DFT results

* Al (R-3m): r2SCAN number of 3p electrons per aluminum atom in filled states 2.0, occupied Al 3p band center relative to the Fermi level -4.52 eV
* B2 AlRh (Pm-3m): r2SCAN real dielectric function ε1(633 nm) 1.0, Im(ε) at 633 nm 14
* Pd2YZn10 (Fmmm): r2SCAN ρλ along the worst axis 12.2 ×10⁻¹⁶ Ω m²
* Ti9NbAl2 (P4/mmm): r2SCAN number of 3d electrons per titanium atom in filled states 2.9, occupied Ti 3d band center relative to the Fermi level -1.28 eV, number of 4d electrons per niobium atom in filled states 4.5, occupied Nb 4d band center relative to the Fermi level -1.74 eV, number of 3p electrons per aluminum atom in filled states 2.7, occupied Al 3p band center relative to the Fermi level -2.46 eV
* BaBiPd (P6_3/mmc): r2SCAN+rVV10 average volume of barium atoms by Bader partitioning 28.7 Å3, average volume of palladium atoms by Bader partitioning 28.1 Å3, average volume of bismuth atoms by Bader partitioning 36.8 Å3
* Fe4IrV (F-43m): r2SCAN V spin moment magnitude (with SOC) 2.08 μB, Fe spin moment magnitude (with SOC) 2.65 μB, Ir spin moment magnitude (with SOC) 0.54 μB, total spin moment (SOC included) 8.41 μB per formula unit
* MnZrTe4 (P2/m): r2SCAN+rVV10 DOS(EF) (with SOC) 0.43 per eV per atom
* Ba2HgBr6 (P21/c): r2SCAN+rVV10 minimum Hg–Br interatomic distance 2.65 angstrom, minimum Ba–Br interatomic distance 3.26 angstrom
* U2VSe6 (C2/m): r2SCAN+rVV10 magnetic moment at the U site 1.74 μB, magnetic moment at the V site 1.74 μB
* AgCl4RbSr (P2_1/m): r2SCAN+rVV10 cell volume per atom 28.7 Å3/atom
* ordered Mg2.5Zn2.5Pd (Immm): r2SCAN elastic shear modulus 34.4 GPa, elastic modulus (E) 89.6 GPa, lateral contraction ratio ν 0.30, density ρ 5.30 g/cm3, inverse volume compressibility 74.4 GPa, universal elastic anisotropy index 1.1
* KTl2Cl4 (C2/m): r2SCAN+rVV10 E_f -1.41 eV atom⁻¹
* Br2CaEuH2 (P4mm): r2SCAN shifted to the HSE06 gap long-wavelength limit of the optical refractive index n∞ 1.94, ε∞ 3.77, index of refraction at 589 nm 2.01, static electronic birefringence 0.039, birefringence Δn at 589 nm 0.050, Abbe number 14
* CuPd4Pt (P2/m): r2SCAN Pd spin moment magnitude (with SOC) 0.16 μB, Pt spin moment magnitude (with SOC) 0.16 μB, total spin moment (SOC included) 0.75 μB per formula unit
* PdRh4Y5 (P4/mmm): r2SCAN N(EF) 0.48 per eV per atom
* YPtZn3 (Cmcm): r2SCAN position of the reflectivity dip 400 nm, dip reflectivity R_dip 40 %